Computed values

We ran PBEsol on Cu_5/Si(100)-(2×1) with each dimer capped by one OH and one H, all OH groups lying along one side of the row (lowest-lying isomer found, unreacted with the support) (remark: the same calculation in r2SCAN+rVV10 missed its lab check; an atom lies within the surface; includes the cost of raising sunken adatoms to the surface; rests on an intact structure that is metastable against reacting with the surface) and found that its binding energy per atom against isolated adatoms (positive if bound) is 0.37 eV.